Simulation summary

Within rev-vdW-DF2, CH3CH(CH3)O adsorbed on Co(0001) (remark: this method missed its lab check) is found to have a formation energy E_f with respect to gaseous CH4, H2O and H2 of 1.09 eV. Within HISS, O interstitial in amorphous InGaZnO4 (cooling rate 3 K/ps) (at a site where it rests at charge 0 as a peroxide ion, with O bonded to In at 2.19 Å, In at 2.22 Å, Zn at 2.26 Å, and O bonded to Ga at 2.10 Å, Zn at 2.11 Å, Fermi level at the conduction band minimum, against ½O2) (remark: a learned potential made the glass; not checked against measurements, and a related check on crystals missed; one site in one model) is found to have a defect formation energy, q = -2 of -2.44 eV. Ga_Si near the Si3N4/Al0.25Ga0.75N polar-face interfaces (1.9 Å into the amorphous Si3N4 from interface 1, the metal face, (0001), of Al0.25Ga0.75N against Si3N4, at a site bonded to 4 N, Fermi level at the VBM of Al0.25Ga0.75N, against α-Ga and Si) was studied in HSE (remark: one site in one model; includes a wider rearrangement of the stack; the defect moves or rebonds away from this site; a hybrid's energy for a metal is a doubtful reference; not checked against measurements), where its formation energy (q = +1) equals 1.61 eV. Within r²SCAN, substitutional Si on the Hf site near the interface of orthorhombic Hf0.5Zr0.5O2(100) on amorphous SiO2 (6.3 Å into the orthorhombic Hf0.5Zr0.5O2 from interface 1, at a site bonded to 7 O, Fermi level at the VBM of orthorhombic Hf0.5Zr0.5O2, against Si and hcp Hf) (remark: one site in one model; not checked against measurements) is found to have a formation energy (q = +2) of 3.91 eV, a formation energy (q = +1) of 4.26 eV, a formation energy (q = 0) of 4.55 eV, a formation energy (q = -1) of 8.82 eV and a formation energy (q = -2) of 13.04 eV.